r2SCAN+rVV10 gives the reaction AlMe2Cl → AlMeCl* + Me* (dissociative adsorption) on bare TiN(100) (1.16 nm² cell) (remark: its electronic state is in doubt) a Bader charge on the reacting Ti atom in the transition state of 1.95 e, a Bader charge on the reacting Al atom in the transition state of 2.38 e and a Bader charge on the reacting C atom in the transition state of -0.41 e.